Calculated properties

crystal, system, theory, remark, result
single gas-phase pair of neutral Te and La atoms, "lowest electronic state found, the interaction energy over the bare nuclei's repulsion", scalar-relativistic r2SCAN, not checked against measurements; r2SCAN's free La atom has a configuration that isn't the lowest in CCSD(T), screening function at r = 2 Å 0.000236; screening function at r = 2.2 Å -3.49e-05; screening function at r = 2.4 Å -0.000187
bare W(110), "C atom (in C4H10Ga; bonded to 2 H, C and Ga, and to W of the surface) of reacted GaEt3 (split into C4H10Ga (on W) and C2H5 (on W)), coverage 0.88 per nm²", PBEsol ΔSCF on r2SCAN+rVV10 geometries, not checked against measurements; other products may be lower, "core-level C 1s binding-energy shift (relative to C bonded to 2 H, C and Ga in gaseous GaEt3, after adding the adsorbate-free surface's work function) -0.93 eV"
"wurtzite GaN with Sc on 16.7% of the cation sites, with the dopants filling adjacent basal planes in turn", "stress-free, Ga40Sc8N48 cell", DFT-LDA, not checked against measurements, kt² 2.2 %
"atomic F adsorbed on chlorinated α-Al2O3(0001), with 5.1 terminal Cl and 5.1 bridging OH per nm²", coverage 0.73 per nm², r2SCAN+rVV10, "distant slab atoms move, so it may depend on the cell's size; at best metastable, as a reacted form is lower in r2SCAN+rVV10", "shortest bond from adsorbate F to surface Al 1.73 Å; O-H(surf)···F hydrogen bond length (shortest, H···F) 1.63 Å"
clean (110) surface of molybdenum, "reaction pyrrole → C4H4N* + H* (by C-H scission), 1.12 nm² cell, gas at 10 Pa", transition-state theory on rev-vdW-DF2//r2SCAN+rVV10, this method missed its lab check on sticking probabilities, "Arrhenius activation energy at 250 °C, relative to the adsorbed state 0.71 eV; log10(k/s⁻¹) from the adsorbed state at 250 °C 6.8; log10 of the reverse rate constant in s⁻¹ at 250 °C 3.8; log10 of the fraction of impinging molecules that react at 250 °C 0.0"
RuAl(110) with 1.0 Br per nm² on the terrace, "etch step *AlBr + *Br → AlBr2(g) (the Al is an adatom, and takes Br from the terrace), 1.00 nm² cell", rev-vdW-DF2//r2SCAN+rVV10, not checked against measurements; a higher saddle may lie on the way; its electronic state is in doubt; r2SCAN+rVV10's magnetism here may be an artefact, E_a 0.48 eV; reverse activation energy from the adsorbed products 0.04 eV
O vacancy near the amorphous Al2O3/amorphous In3GaZn2O8 interface, "1.1 Å into the amorphous In3GaZn2O8 from interface 1, at a site bonded to 1 Ga + 1 In + 1 Zn", hybrid DFT (HSE06), one site in one model; one charge is only metastable; the glass itself may hold the carrier; includes a wider rearrangement of the stack; not converged with the cell's size; a lower structure may be missing; this method missed its lab check; includes rebonding, vertical CTL (+1 → +2) referenced to the VBM of a-In3GaZn2O8 1.70 eV; reorganisation energy released in charge state +2 after vertical charge transition from +1 1.45 eV; configuration-coordinate difference ΔQ between the +2 and +1 charge states 24.7 amu^½ Å
gas-phase reaction Zr(N(CH3)2)4 → ZrH(N(CH3)2)3 + CH3NCH2, -, rev-vdW-DF2//PBE0-D3(BJ), the same calculation in ωB97M-V missed its lab check on main-group barriers; the saddle lies below the separated products, ΔH‡_298 (single step) 160.4 kJ/mol